## WMo2Ru5 (Fmm2, no. 42)
r2SCAN+SOC results
volume: 14 A^3/atom

## TiCuAu (I4mm, no. 107)
r2SCAN results
volume: 15 A^3/atom

## HfZr2Zn3 (P4/mmm, no. 123)
PET-OMat-S (machine-learned potential) results
volume: 18 A^3/atom

## ScTaAl4 (F-43m)
BEEF-vdW results
volume: 17 A^3/atom